Calculated properties

tetragonal Rh-Pt-Ni-Al compound RhPtNiAl3 in P4mm, neutral nickel vacancy, relative to the pure elements, supercell of 24 atoms by DFT-PBEsol (remark: doubtful) → defect formation energy 1.17 eV
wurtzite-stannite CZSiS, bismuth at the zinc position, 1 out of 4 by DFT-r2SCAN → computed widest band gap in the vicinity of the Fermi level 0.624 eV, computed highest occupied to lowest unoccupied eigenvalue gap 0.624 eV [measured: undoped Cu2ZnSiS4 (orthorhombic wurtz-stannite, Pmn21): optical gap 3.25 eV (optical band edge)]
monoclinic ordered In0.375Ga0.125Al0.5N in Pm, neutral indium self-interstitial, relative to the pure elements, supercell of 32 atoms by PET-OMat-S (machine-learned potential) → defect formation energy 6.90 eV
cubic W-Pt compound WPt12 in Im-3 by DFT-PBEsol → electronic DOS in a window of about ±0.4 eV centered on the Fermi energy 1.076 states/eV per atom
tetragonal magnesium bismuth oxide (MgBi2O6) in P42/mnm, antimony at the bismuth position, 1 out of 8 by DFT-r2SCAN → substitution energy E_sub -2.42 eV
orthorhombic calcium cobalt oxide (Ca2Co3O5) in Cmmm by DFT-r2SCAN → theoretical density 4.763 g/cm3, mean nearest-neighbour distance 1.999 Å, a-axis lattice constant 3.809 Å, b 19.17 Å, lattice parameter c 3.217 Å, mean interatomic distance between cobalt and its 4 nearest neighbouring atoms 1.906 Å
CoNiGe4 in Fmmm, Si substituting for Ge, 1 in 16 by optB88-vdW (remark: doubtful: it includes the strain energy of another functional's geometry) → substitution energy E_sub -0.07 eV
cubic barium aluminum oxide (Ba3AlO) in Pm-3m by DFT (LDA) → volume per atom 30.2 Å3/atom